First-principles data

Mo2WVSe5Te3 in Pm, at 1.5 GPa / r2SCAN+D3(BJ) / volume: 21.6 Å3/atom